## wurtzite AlN (space group P63mc), Zr on Al's site next to Zr on Al's site, charge -1, spin 1/2, about Cs symmetry, nucleus: Al with 4 N at 1.83 to 1.90 Å, 3.25 Å from the atom with the most spin, mean of 2 alike
HSE06 results
remark: the isotropic part lacks core polarization
isotropic ²⁷Al HFCC: 19.2 MHz
b(²⁷Al) = (A∥ − A_iso)/2: 1.17 MHz

## α-Al2O3 (space group R-3c), gallium on the aluminum site adjacent to an interstitial hydrogen atom, charge 0, spin 1/2, about C3 symmetry, nucleus: Al with 6 O at 1.85 to 1.99 Å, 2.79 Å from the atom with the most spin, mean of 6 alike
DD-PBE0 on HSE06 geometries results
remark: this charge is never the stable one; the isotropic part lacks core polarization
isotropic ²⁷Al HFCC: -2.94 MHz
b(²⁷Al) = (A∥ − A_iso)/2: 0.66 MHz